First-principles data

| compound | system | theory | remark | result |
|---|---|---|---|---|
| amorphous gallium-zinc oxide (1:2 Ga:Zn) | Zn atom (bonded to 4 O; 2.65 Å from the defect) at interstitial H (charge -1; as a hydroxyl; nearest metals Ga at 2.3 Å, Zn at 2.3 Å, Zn at 2.4 Å, Zn at 2.6 Å and Zn at 2.7 Å) | r2SCAN meta-GGA | such values missed their lab check; a learned potential made the glass; metals trap two of the electrons, and in HSE06 such forms are almost never as stable as charge +1; includes a lasting rearrangement of the glass | quadrupole coupling C_Q of ⁶⁷Zn 23.7 MHz; field-gradient asymmetry η 0.40 |
| a-InGaZnO₄ (cooling rate 270 K/ps) | Zn atom (bonded to 5 O; 3.94 Å from the defect) at an O vacancy holding two H (charge +2; as one H on metal and a hydroxyl; the missing O was bonded to 2 Ga and 1 Zn; nearest metals Ga at 1.8 Å, Zn at 1.9 Å, Ga at 2.4 Å, In at 2.8 Å and Zn at 3.6 Å) | HSE06 on r2SCAN geometries | such values missed their lab check; a learned potential made the glass; includes a lasting rearrangement of the glass | quadrupole coupling C_Q of ⁶⁷Zn -20.7 MHz |
| amorphous In-Ga-Zn oxide (In:Ga:Zn = 1:1:4) | Zn atom (bonded to 5 O; 4.00 Å from the defect) at an O vacancy holding one H (charge -1; as H on metal; the missing O was bonded to 4 Zn; nearest metals Zn at 1.9 Å, Zn at 2.1 Å, Zn at 2.1 Å, Zn at 2.8 Å and Zn at 3.0 Å) | r2SCAN meta-GGA | such values missed their lab check; a learned potential made the glass; it may ionize in a larger cell; metals trap two of the electrons, and in HSE06 such forms are almost never as stable as charge +1 | quadrupole coupling C_Q of ⁶⁷Zn -19.5 MHz; field-gradient asymmetry η 0.57 |
| amorphous In-Ga-Zn oxide (In:Ga:Zn = 2:1:2) | Zn atom (bonded to 4 O at 1.90 to 2.01 Å), defect-free, quenched sample 1 | HSE06 on r2SCAN geometries | such values missed their lab check; a learned potential made the glass | quadrupole coupling C_Q of ⁶⁷Zn -22.9 MHz |
| amorphous Ga-Zn oxide (Ga:Zn = 1:5) | Zn atom (bonded to 4 O; 3.19 Å from the defect) at an O vacancy (charge +2; the missing O was bonded to 1 Ga and 3 Zn; nearest metals Zn at 2.3 Å, Zn at 2.4 Å, Ga at 2.7 Å, Zn at 2.7 Å and Zn at 3.2 Å) | HSE06 on r2SCAN geometries | such values missed their lab check; a learned potential made the glass | quadrupole coupling C_Q of ⁶⁷Zn -11.8 MHz |
| amorphous In-Ga-Zn oxide (In:Ga:Zn = 5:1:3) | Zn atom (bonded to 4 O at 1.94 to 2.00 Å), defect-free, quenched sample 3 | HSE06 on r2SCAN geometries | such values missed their lab check; a learned potential made the glass | quadrupole coupling C_Q of ⁶⁷Zn 12.6 MHz |
| amorphous In-Zn oxide (In:Zn = 1:1) | Zn atom (bonded to 4 O at 1.93 to 2.02 Å) (the lower in coupling of 2 such), defect-free, quenched sample 1 | r2SCAN meta-GGA | such values missed their lab check; a learned potential made the glass | quadrupole coupling C_Q of ⁶⁷Zn -16.6 MHz; field-gradient asymmetry η 0.72 |
| non-crystalline In–Ga–Zn oxide with [In]:[Ga]:[Zn] = 5:1:6 | Zn atom (bonded to 4 O at 1.89 to 2.00 Å), defect-free, melt-quenched sample 4 | r2SCAN with semicore states | such values missed their lab check; a learned potential made the glass | quadrupole coupling C_Q of ⁶⁷Zn -13.4 MHz |
| amorphous indium-zinc oxide (1:3 In:Zn) | Zn atom (bonded to 4 O; 3.80 Å from the defect) at an O vacancy (charge 0; the missing O was bonded to 1 In and 3 Zn; nearest metals Zn at 1.7 Å, In at 1.9 Å, Zn at 2.1 Å, Zn at 2.4 Å and Zn at 3.2 Å) | HSE06 on r2SCAN geometries | such values missed their lab check; a learned potential made the glass; it may ionize in a larger cell; the sign means little, as η is near 1 | quadrupole coupling C_Q of ⁶⁷Zn 14.6 MHz |
| amorphous In-Ga-Zn oxide (In:Ga:Zn = 2:1:3) | Zn atom (bonded to 5 O; 3.72 Å from the defect) at an O vacancy holding one H (charge +1; as H on metal; the missing O was bonded to 2 In and 2 Zn; nearest metals In at 1.9 Å, Zn at 1.9 Å, In at 2.4 Å, Zn at 2.4 Å and Zn at 3.7 Å) | LAK on r2SCAN geometries | such values missed their lab check; a learned potential made the glass | quadrupole coupling C_Q of ⁶⁷Zn 15.9 MHz |
| non-crystalline In–Ga–Zn oxide with [In]:[Ga]:[Zn] = 2:1:1 | Zn atom (bonded to 4 O at 1.94 to 2.05 Å), defect-free, melt-quenched sample 4 | r2SCAN with semicore states | such values missed their lab check; a learned potential made the glass | quadrupole coupling C_Q of ⁶⁷Zn 24.8 MHz |
| non-crystalline In–Ga–Zn oxide with [In]:[Ga]:[Zn] = 4:2:3 | Zn atom (bonded to 5 O at 1.92 to 2.38 Å), defect-free, melt-quenched sample 6 | r2SCAN with semicore states | such values missed their lab check; a learned potential made the glass | quadrupole coupling C_Q of ⁶⁷Zn -14.0 MHz |
| non-crystalline In–Ga–Zn oxide with [In]:[Ga]:[Zn] = 2:3:1 | Zn atom (bonded to 4 O at 1.91 to 2.11 Å), defect-free, melt-quenched sample 2 | r2SCAN with semicore states | such values missed their lab check; a learned potential made the glass | quadrupole coupling C_Q of ⁶⁷Zn 15.9 MHz |
| non-crystalline In–Ga–Zn oxide with [In]:[Ga]:[Zn] = 3:1:2 | Zn atom (bonded to 4 O; 3.89 Å from the defect) at interstitial H (charge -1; as H on metal; nearest metals In at 1.8 Å, Ga at 2.2 Å, Zn at 2.3 Å, In at 3.1 Å and In at 3.3 Å) | HSE06 on r2SCAN geometries | such values missed their lab check; a learned potential made the glass; usually not the lowest form at this charge | quadrupole coupling C_Q of ⁶⁷Zn 25.8 MHz |
| amorphous indium-zinc oxide (1:2 In:Zn) | Zn atom (bonded to 4 O; 3.43 Å from the defect) at interstitial H (charge -1; as a hydroxyl; nearest metals Zn at 2.5 Å, Zn at 2.5 Å, Zn at 2.6 Å, Zn at 2.6 Å and In at 2.7 Å) | HSE06 on r2SCAN geometries | such values missed their lab check; a learned potential made the glass; it may ionize in a larger cell; metals trap two of the electrons, and in HSE06 such forms are almost never as stable as charge +1 | quadrupole coupling C_Q of ⁶⁷Zn 31.7 MHz |
| non-crystalline In–Ga–Zn oxide with [In]:[Ga]:[Zn] = 2:2:1 | Zn atom (bonded to 5 O at 1.97 to 2.34 Å), defect-free, melt-quenched sample 1 | r2SCAN with semicore states | such values missed their lab check; a learned potential made the glass; the sign means little, as η is near 1 | quadrupole coupling C_Q of ⁶⁷Zn 18.6 MHz |